DFT results

DFT-LDA gives KTlCdSnS4 [I222] a theoretical lowest direct band-gap energy E_dir of 2.318 eV.
GGA-PBEsol predicts that Cu₃PS₄ [P4̄3m] has an E_f of -0.30 eV per atom.